{"formula": "LuCo3", "sg": "R-3m, #166", "xc": "DFT (r2SCAN)", "largest atomic moment [μB]": 1.85, "magnetisation [T]": 0.88, "size of the spin polarisation at Fermi level [%]": 63, "lead of parallel spins over the best other order [meV per magnetic atom]": 70}
{"formula": "Mn2(SO4)(OH)2", "sg": "C2/c, #15", "xc": "r2SCAN+U+rVV10", "largest atomic moment [μB]": 4.21, "magnetisation [T]": 0.00, "lead of parallel spins over the best other order [meV per magnetic atom]": -19}
{"formula": "MnInAlSe4", "sg": "I-4", "xc": "r2SCAN+rVV10", "largest atomic moment [μB]": 4.29, "magnetisation [T]": 0.00}
{"formula": "NaPbTiOsO6", "sg": "Cm, #8", "xc": "DFT (r2SCAN)", "largest atomic moment [μB]": 1.13, "magnetisation [T]": 0.00, "size of the spin polarisation at Fermi level [%]": 0.0, "lead of parallel spins over the best other order [meV per magnetic atom]": -172}